First-principles data

With r2SCAN, we obtain for orthorhombic Sc$_2$ZrRu$_3$Si$_3$ (Amm2) a plasma frequency of 3.17 eV, a rms Fermi velocity of 4.74 ×10⁵ m/s, a resistivity times mean free path of 24.1 ×10⁻¹⁶ Ω m², a lowest plasma frequency of 1.46 eV, a highest plasma frequency of 5.04 eV and a resistivity times mean free path along best axis of 9.89 ×10⁻¹⁶ Ω m².

Calculations on tetragonal Ti$_{12}$CoIn$_3$ (P4/mmm) with r2SCAN yield a plasma frequency of 2.01 eV, a rms Fermi velocity of 1.90 ×10⁵ m/s, a resistivity times mean free path of 25.7 ×10⁻¹⁶ Ω m², a lowest plasma frequency of 1.89 eV, a highest plasma frequency of 2.07 eV and a resistivity times mean free path along best axis of 24.3 ×10⁻¹⁶ Ω m².

Calculations on LaRu (P63/mmc) with r2SCAN yield a plasma frequency of 5.02 eV, a rms Fermi velocity of 7.40 ×10⁵ m/s, a resistivity times mean free path of 15.5 ×10⁻¹⁶ Ω m², a lowest plasma frequency of 3.12 eV, a highest plasma frequency of 7.50 eV and a resistivity times mean free path along best axis of 7.74 ×10⁻¹⁶ Ω m².

Calculations on Sr2Rh3Si (R-3m) with r2SCAN yield a plasma frequency of 4.18 eV, a rms Fermi velocity of 5.17 ×10⁵ m/s, a resistivity times mean free path of 16.0 ×10⁻¹⁶ Ω m², a lowest plasma frequency of 3.84 eV, a highest plasma frequency of 4.79 eV and a resistivity times mean free path along best axis of 12.0 ×10⁻¹⁶ Ω m².

With r2SCAN+rVV10, we obtain for La6Ge2PS3 (C2/m) a plasma frequency of 2.68 eV, a rms Fermi velocity of 5.80 ×10⁵ m/s, a resistivity times mean free path of 40.4 ×10⁻¹⁶ Ω m², a lowest plasma frequency of 2.39 eV, a highest plasma frequency of 2.86 eV and a resistivity times mean free path along best axis of 35.2 ×10⁻¹⁶ Ω m².

Calculations on trigonal LiPd$_2$Sn$_2$ (P-3m1) with r2SCAN yield a plasma frequency of 5.59 eV, a rms Fermi velocity of 9.41 ×10⁵ m/s, a resistivity times mean free path of 15.1 ×10⁻¹⁶ Ω m², a lowest plasma frequency of 5.30 eV, a highest plasma frequency of 6.12 eV and a resistivity times mean free path along best axis of 12.8 ×10⁻¹⁶ Ω m².

Calculations on orthorhombic Sr$_3$Ca$_4$Sn$_3$N$_2$ (Cmmm) with r2SCAN yield a plasma frequency of 1.33 eV, a rms Fermi velocity of 3.82 ×10⁵ m/s, a resistivity times mean free path of 116 ×10⁻¹⁶ Ω m², a lowest plasma frequency of 0.49 eV, a highest plasma frequency of 1.80 eV and a resistivity times mean free path along best axis of 65.6 ×10⁻¹⁶ Ω m².

With r2SCAN, we obtain for monoclinic Zr$_3$Pd$_4$P$_4$ (Pm) a plasma frequency of 1.20 eV, a rms Fermi velocity of 2.87 ×10⁵ m/s, a resistivity times mean free path of 107 ×10⁻¹⁶ Ω m², a lowest plasma frequency of 0.99 eV, a highest plasma frequency of 1.44 eV and a resistivity times mean free path along best axis of 84.7 ×10⁻¹⁶ Ω m².

With r2SCAN, we obtain for rhombohedral Mg$_2$PtCu$_3$ (R-3m) a plasma frequency of 5.07 eV, a rms Fermi velocity of 7.46 ×10⁵ m/s, a resistivity times mean free path of 15.3 ×10⁻¹⁶ Ω m², a lowest plasma frequency of 3.56 eV, a highest plasma frequency of 5.68 eV and a resistivity times mean free path along best axis of 12.7 ×10⁻¹⁶ Ω m².

With r2SCAN+rVV10, we obtain for hexagonal Ho$_6$RhBi$_2$ (P-62m) a plasma frequency of 1.90 eV, a rms Fermi velocity of 2.86 ×10⁵ m/s, a resistivity times mean free path of 43.5 ×10⁻¹⁶ Ω m², a lowest plasma frequency of 1.43 eV, a highest plasma frequency of 2.60 eV and a resistivity times mean free path along best axis of 26.3 ×10⁻¹⁶ Ω m².

Calculations on BaYAuSi3 (Fmmm) with r2SCAN yield a plasma frequency of 2.76 eV, a rms Fermi velocity of 3.68 ×10⁵ m/s, a resistivity times mean free path of 26.4 ×10⁻¹⁶ Ω m², a lowest plasma frequency of 2.15 eV, a highest plasma frequency of 3.41 eV and a resistivity times mean free path along best axis of 17.8 ×10⁻¹⁶ Ω m².

With r2SCAN, we obtain for rhombohedral Nb$_3$V$_3$Rh$_2$ (R32) a plasma frequency of 3.59 eV, a rms Fermi velocity of 3.73 ×10⁵ m/s, a resistivity times mean free path of 14.8 ×10⁻¹⁶ Ω m², a lowest plasma frequency of 3.59 eV, a highest plasma frequency of 3.61 eV and a resistivity times mean free path along best axis of 14.8 ×10⁻¹⁶ Ω m².

With r2SCAN, we obtain for YRhAg2 (P4/mmm) a plasma frequency of 2.91 eV, a rms Fermi velocity of 5.06 ×10⁵ m/s, a resistivity times mean free path of 36.5 ×10⁻¹⁶ Ω m², a lowest plasma frequency of 2.86 eV, a highest plasma frequency of 3.00 eV and a resistivity times mean free path along best axis of 35.7 ×10⁻¹⁶ Ω m².

With r2SCAN, we obtain for tetragonal Hf$_2$Pd$_3$Hg (P4mm) a plasma frequency of 3.59 eV, a rms Fermi velocity of 4.88 ×10⁵ m/s, a resistivity times mean free path of 19.3 ×10⁻¹⁶ Ω m², a lowest plasma frequency of 2.71 eV, a highest plasma frequency of 3.95 eV and a resistivity times mean free path along best axis of 16.1 ×10⁻¹⁶ Ω m².

Calculations on tetragonal TiNb (P4/nmm) with r2SCAN yield a plasma frequency of 5.14 eV, a rms Fermi velocity of 3.73 ×10⁵ m/s, a resistivity times mean free path of 7.32 ×10⁻¹⁶ Ω m², a lowest plasma frequency of 4.63 eV, a highest plasma frequency of 5.38 eV and a resistivity times mean free path along best axis of 6.75 ×10⁻¹⁶ Ω m².

Calculations on hexagonal Ti$_5$Sn$_3$P (P6$_3$/mcm) with r2SCAN yield a plasma frequency of 2.40 eV, a rms Fermi velocity of 2.61 ×10⁵ m/s, a resistivity times mean free path of 23.2 ×10⁻¹⁶ Ω m², a lowest plasma frequency of 2.07 eV, a highest plasma frequency of 2.95 eV and a resistivity times mean free path along best axis of 16.0 ×10⁻¹⁶ Ω m².

Calculations on tetragonal Ca$_2$RhPt$_3$Al$_4$ (P-4m2) with r2SCAN yield a plasma frequency of 4.30 eV, a rms Fermi velocity of 6.05 ×10⁵ m/s, a resistivity times mean free path of 17.2 ×10⁻¹⁶ Ω m², a lowest plasma frequency of 3.85 eV, a highest plasma frequency of 4.50 eV and a resistivity times mean free path along best axis of 15.1 ×10⁻¹⁶ Ω m².

With r2SCAN, we obtain for tetragonal Ta$_2$Ga$_5$ (P4/mbm) a plasma frequency of 3.47 eV, a rms Fermi velocity of 4.82 ×10⁵ m/s, a resistivity times mean free path of 20.7 ×10⁻¹⁶ Ω m², a lowest plasma frequency of 3.37 eV, a highest plasma frequency of 3.67 eV and a resistivity times mean free path along best axis of 20.5 ×10⁻¹⁶ Ω m².

Calculations on monoclinic Zr$_5$TiN$_6$ (C2/m) with r2SCAN yield a plasma frequency of 7.44 eV, a rms Fermi velocity of 8.31 ×10⁵ m/s, a resistivity times mean free path of 7.69 ×10⁻¹⁶ Ω m², a lowest plasma frequency of 7.32 eV, a highest plasma frequency of 7.60 eV and a resistivity times mean free path along best axis of 7.36 ×10⁻¹⁶ Ω m².

Calculations on La2MgPt3Al4 (P-4m2) with r2SCAN yield a plasma frequency of 3.99 eV, a rms Fermi velocity of 4.39 ×10⁵ m/s, a resistivity times mean free path of 14.7 ×10⁻¹⁶ Ω m², a lowest plasma frequency of 2.21 eV, a highest plasma frequency of 4.63 eV and a resistivity times mean free path along best axis of 11.0 ×10⁻¹⁶ Ω m².

Calculations on monoclinic La$_4$Ni$_2$In$_5$ (P2/m) with r2SCAN yield a plasma frequency of 3.32 eV, a rms Fermi velocity of 3.93 ×10⁵ m/s, a resistivity times mean free path of 18.9 ×10⁻¹⁶ Ω m², a lowest plasma frequency of 2.68 eV, a highest plasma frequency of 4.12 eV and a resistivity times mean free path along best axis of 13.8 ×10⁻¹⁶ Ω m².

With r2SCAN+rVV10, we obtain for tetragonal GeNbTe (P4/nmm) a plasma frequency of 3.29 eV, a rms Fermi velocity of 4.35 ×10⁵ m/s, a resistivity times mean free path of 20.5 ×10⁻¹⁶ Ω m², a lowest plasma frequency of 1.56 eV, a highest plasma frequency of 3.87 eV and a resistivity times mean free path along best axis of 14.9 ×10⁻¹⁶ Ω m².

Calculations on tetragonal TiMoRh$_6$ (P4/mmm) with r2SCAN yield a plasma frequency of 5.47 eV, a rms Fermi velocity of 5.65 ×10⁵ m/s, a resistivity times mean free path of 9.88 ×10⁻¹⁶ Ω m², a lowest plasma frequency of 5.43 eV, a highest plasma frequency of 5.49 eV and a resistivity times mean free path along best axis of 9.73 ×10⁻¹⁶ Ω m².

Calculations on La2Mg12Ga7 (P-3) with r2SCAN yield a plasma frequency of 3.16 eV, a rms Fermi velocity of 4.71 ×10⁵ m/s, a resistivity times mean free path of 24.3 ×10⁻¹⁶ Ω m², a lowest plasma frequency of 2.56 eV, a highest plasma frequency of 4.10 eV and a resistivity times mean free path along best axis of 15.2 ×10⁻¹⁶ Ω m².

With r2SCAN, we obtain for tetragonal Sr$_2$MnRh$_3$As$_4$ (P-4m2) a plasma frequency of 2.93 eV, a rms Fermi velocity of 3.39 ×10⁵ m/s, a resistivity times mean free path of 21.9 ×10⁻¹⁶ Ω m², a lowest plasma frequency of 1.58 eV, a highest plasma frequency of 3.41 eV and a resistivity times mean free path along best axis of 16.5 ×10⁻¹⁶ Ω m².

Calculations on monoclinic La$_2$Rh$_2$Ge (C2/c) with r2SCAN yield a plasma frequency of 2.49 eV, a rms Fermi velocity of 2.76 ×10⁵ m/s, a resistivity times mean free path of 23.7 ×10⁻¹⁶ Ω m², a lowest plasma frequency of 2.28 eV, a highest plasma frequency of 2.83 eV and a resistivity times mean free path along best axis of 18.5 ×10⁻¹⁶ Ω m².

Calculations on trigonal La$_3$MgAl$_2$ (P-3m1) with r2SCAN yield a plasma frequency of 1.97 eV, a rms Fermi velocity of 2.68 ×10⁵ m/s, a resistivity times mean free path of 38.5 ×10⁻¹⁶ Ω m², a lowest plasma frequency of 1.79 eV, a highest plasma frequency of 2.05 eV and a resistivity times mean free path along best axis of 37.5 ×10⁻¹⁶ Ω m².

Calculations on rhombohedral Ti$_4$CrCo$_{10}$Ge$_5$ (R-3m) with r2SCAN yield a plasma frequency of 2.04 eV, a rms Fermi velocity of 2.74 ×10⁵ m/s, a resistivity times mean free path of 35.9 ×10⁻¹⁶ Ω m², a lowest plasma frequency of 1.40 eV, a highest plasma frequency of 2.29 eV and a resistivity times mean free path along best axis of 29.1 ×10⁻¹⁶ Ω m².

Calculations on orthorhombic Sr$_3$Rh$_3$Si$_2$ (Pnma) with r2SCAN yield a plasma frequency of 2.39 eV, a rms Fermi velocity of 3.06 ×10⁵ m/s, a resistivity times mean free path of 28.9 ×10⁻¹⁶ Ω m², a lowest plasma frequency of 1.45 eV, a highest plasma frequency of 3.48 eV and a resistivity times mean free path along best axis of 14.7 ×10⁻¹⁶ Ω m².

Calculations on orthorhombic Sr$_2$PtCu$_2$ (Immm) with r2SCAN yield a plasma frequency of 4.19 eV, a rms Fermi velocity of 5.62 ×10⁵ m/s, a resistivity times mean free path of 16.8 ×10⁻¹⁶ Ω m², a lowest plasma frequency of 2.98 eV, a highest plasma frequency of 5.01 eV and a resistivity times mean free path along best axis of 12.3 ×10⁻¹⁶ Ω m².

Calculations on Zr2FeGe (P21/m) with r2SCAN yield a plasma frequency of 1.87 eV, a rms Fermi velocity of 2.21 ×10⁵ m/s, a resistivity times mean free path of 33.8 ×10⁻¹⁶ Ω m², a lowest plasma frequency of 1.46 eV, a highest plasma frequency of 2.28 eV and a resistivity times mean free path along best axis of 23.8 ×10⁻¹⁶ Ω m².

Calculations on La4CoPd (C2/c) with r2SCAN yield a plasma frequency of 1.92 eV, a rms Fermi velocity of 2.18 ×10⁵ m/s, a resistivity times mean free path of 31.6 ×10⁻¹⁶ Ω m², a lowest plasma frequency of 1.70 eV, a highest plasma frequency of 2.06 eV and a resistivity times mean free path along best axis of 27.5 ×10⁻¹⁶ Ω m².